NiTi$_2$O$_5$(023) (space group Cmcm, no. 63) by DFT-r2SCAN -> surface energy 0.87 J/m²
NbBO$_4$ (space group I4$_1$/amd, no. 141) by r²SCAN+rVV10 -> formation energy -2.86 eV per atom